First-principles data

optB88-vdW gives ordered Mg0.5Hg1.5GeSe4 in C2, #5 an E_f of -0.45 eV atom⁻¹.